Calculated properties

formula  symmetry  method  Hill shear modulus [GPa]  VRH-averaged elastic modulus E [GPa]  elastic tensor component C11 [GPa]  elastic tensor component C12 [GPa]  elastic tensor component C13 [GPa]
ordered Cs0.5K0.5GeSb  P3m1  PBEsol  16.66  41.65  52.65  19.15  15.48